First-principles data

BiTaO4 [Pnna] (temperature: 600, bands: hse06, carriers: electrons, doping: 19) was studied in phonons at Γ and the response to a field (r²SCAN+rVV10), where its effective polar-optical-phonon (POP) energy equals 63 meV.
Within phonons at Γ and the response to a field (r²SCAN+rVV10), rhombohedral CaSn4Te5 [No. 166] (temperature: 900, bands: hse06, carriers: electrons, doping: 19) is found to have an effective polar-optical-phonon (POP) energy of 16 meV.
Within r2SCAN, tetragonal AgCd2AlSe4 [No. 121] (temperature: 300, carriers: holes, doping: 19) is found to have an effective polar-optical-phonon (POP) energy of 24 meV and a longitudinal modulus used as AMSET input of 77 GPa.
monoclinic Ca2BiF [No. 14] (temperature: 900, carriers: electrons, doping: 19) was studied in r2SCAN, where its effective polar-optical-phonon (POP) energy equals 23 meV and its longitudinal modulus used as AMSET input equals 74 GPa.
chalcopyrite BeGeP2 (temperature: 300, carriers: holes, doping: 19) was studied in r2SCAN, where its effective polar-optical-phonon (POP) energy equals 46 meV and its longitudinal modulus used as AMSET input equals 186 GPa.
Within phonons at Γ and the response to a field (r²SCAN+rVV10), monoclinic Li2Sn2Se3 [No. 12] is found to have an effective polar-optical-phonon (POP) energy of 19 meV.
Within phonons at Γ and the response to a field (r²SCAN+rVV10), orthorhombic BaAg4Se3 [No. 63] (temperature: 600, carriers: holes, doping: 19) is found to have an effective polar-optical-phonon (POP) energy of 12 meV.
Within phonons at Γ and the response to a field (r²SCAN+U), hexagonal perovskite BaNiO3 is found to have an effective polar-optical-phonon (POP) energy of 30 meV.
Within phonons at Γ and the response to a field (r²SCAN+rVV10), Bi2OSe2 [P4/nmm] is found to have an effective polar-optical-phonon (POP) energy of 21 meV.
Within phonons at Γ and the response to a field (r²SCAN+rVV10), monoclinic Ba2SnTe3 [No. 15] is found to have an effective polar-optical-phonon (POP) energy of 12 meV.
Within phonons at Γ and the response to a field (r²SCAN+rVV10), monoclinic Sr2SiS4 [No. 11] is found to have an effective polar-optical-phonon (POP) energy of 22 meV.
Na3LaO3 [Pm-3m] (temperature: 300, carriers: electrons, doping: 19) was studied in r2SCAN, where its effective polar-optical-phonon (POP) energy equals 60 meV and its longitudinal modulus used as AMSET input equals 138 GPa.